DFT results

intermediate in the gas-phase ligand-exchange reaction RhH2F4 + AlH3 → RhH3F3 + AlH2F, quartet state, no reacting bonds besides the old Rh-F and the new Al-F
functional: ωB97X-D3(BJ)
bond length d_Rh–Al of the additional bond between the two reacting species: 2.86 angstrom
Mayer bond order for the additional inter-reactant Rh-Al bond: 0.17
bond length d_H–Al of the additional bond between the two reacting species: 1.89 angstrom
Mayer bond order for the additional inter-reactant H-Al bond: 0.27
Hirshfeld fragment charge (first reactant): -0.19 e
net unpaired spin population on the atoms from the first reactant: 1.89